Q: What does DFT-r2SCAN give for FeMn₈Nb₃ (P3m1)?
A: The theoretical bandgap is 0.00 eV.

Task: estimate the DFT-HSE06 result for NiHf2S4 (Cm).
Answer: theoretical bandgap 0.88 eV

Q: What does r2SCAN+rVV10 give for C₁₀H₁₃ClN₂O₃S (P2₁)?
A: The theoretical bandgap is 3.89 eV.

Q: What does DFT-HSE06 give for CaCs₃Ge₂Br₉ (P3̄m1)?
A: The theoretical bandgap is 2.80 eV.

Q: What does DFT-HSE06 give for Fe₄DyBaO₇ (P1) (remark: 4f levels left out)?
A: The theoretical bandgap is 1.95 eV.

Task: estimate the DFT-HSE06 result for La₃CS₂ (Fddd).
Answer: theoretical bandgap 0.00 eV

Q: What does DFT-HSE06 give for MnRb₂P₂S₆ (P2₁/c)?
A: The theoretical bandgap is 3.44 eV.

Q: What does DFT-HSE06 give for Au₂Cu₆Ge (P2/m)?
A: The theoretical bandgap is 0.00 eV.